DFT results

## clean Ru(0001) surface, (ethylcyclopentadienyl)(pyrrolyl)ruthenium adsorbed on a full inhibitor layer of bis(dimethylamino)dimethylsilane (bound by SiMe2(NMe2)2 → SiC6H17N2* + ½ H2; 1.9 per nm²), less one molecule per cell,, 1.57 nm² surface unit cell
r2SCAN+rVV10 results
minimum interatomic distance between N of the adsorbed molecule and Ru of the substrate surface: 2.17 Å
z(Ru, precursor) − z(top heavy atom, undisturbed layer): -0.9 Å
adsorbate net charge from Bader analysis: -0.06 e